When a 3-atom Mo cluster on bare monoclinic WO3(001) (unreacted with the surface) is calculated with r2SCAN+rVV10 (remark: this method missed its lab check; may include a change of the surface itself; an atom lies within the surface; rests on an intact structure that is metastable against reacting with the surface), the heaped or upright minus flat-lying energy difference is -0.29 eV.

When vacancy-assisted Fe migration in cubic HfC (Fm-3m) (on C's site, paired with a vacancy of C) is calculated with PBEsol on r2SCAN geometries (remark: not checked against measurements; activation energies built on it missed their lab check), the 3D migration barrier is 2.26 eV and the energy of the highest solute–vacancy exchange transition state above the lowest-energy solute–vacancy pair is 0.26 eV.

When molybdenum on the silicon site near the a-SiO₂/1L-MoS₂ interface (3.1 Å into the amorphous SiO2 from interface 2, at a site bonded to 4 O) is calculated with HSE06+D3(BJ) (remark: one site in one model; one charge is only metastable; includes a wider rearrangement of the stack; the defect moves or rebonds away from this site; not converged with the cell's size; this method missed its lab check), the defect level (0/-1) above the valence band edge of monolayer MoS₂ is 2.89 eV, the E_CBM(monolayer MoS₂) − ε(0/-1) is -0.77 eV, the (0/-1) charge transition level above the a-SiO₂ VBM is 5.65 eV and the depth of the (0/-1) defect level below the conduction band edge of amorphous SiO₂ is 1.82 eV.

When the Si-Si bond of Si(OH)₂-Si on an edge of an H-terminated ten-atom silicon cluster (a (100) surface model), oxidized by H₂O₂ in the presence of HCl in water (3 further explicit waters, etchant at 1 mol/L, its parts already together, multistep oxidation) is calculated with B3LYP-D4/C-PCM (remark: this method missed its lab check), the Gibbs free energy at 25 °C of the upper point relative to the lower point (points taken from the ωB97M-V barrier) is 78.5 kJ/mol.